Simulation summary

When a missing silicon atom paired with sulfur on the carbon site in 4H-CSi (4H polytype, charge -1, spin 1/2, on the hexagonal site of C and the quasi-cubic site of Si, about C1 symmetry, nucleus: Si with 4 C at 1.85 to 1.89 Å, 1.85 Å from the atom with the most spin) is calculated with r2SCAN on HSE06 geometries (remark: the isotropic part lacks core polarization), the isotropic ²⁹Si hyperfine parameter A_iso is 31.5 MHz and the anisotropic ²⁹Si hyperfine constant b (A∥ = a + 2b) is 1.40 MHz. We ran hybrid DFT (HSE06) on the nitrogen interstitial paired with bismuth on a lattice site in diamond cubic Si (charge +1, spin 1/2, about Cs symmetry, nucleus: Si with 4 Si at 2.34 to 2.36 Å, 3.73 Å from the atom with the most spin, mean of 2 alike) (remark: sensitive to the k-mesh; the isotropic part lacks core polarization) and found that its isotropic ²⁹Si hyperfine parameter A_iso is -21.9 MHz and its anisotropic ²⁹Si hyperfine constant b (A∥ = a + 2b) is -3.33 MHz.